Simulation summary

Calculations on Pt6Zn8Al (R-3) with r²SCAN+rVV10 yield a volume of 15.8 Å³/atom.
With DFT (PBEsol), we obtain for V4W4Sn (Imm2) a volume of 15.0 Å³/atom.
With DFT (PBEsol), we obtain for Ag₄Cu (C2/m) a volume of 15.6 Å³/atom.
With PET-OMat-S (machine-learned potential), we obtain for ScAl₃N₄ (P-43m) a volume of 11.6 Å³/atom.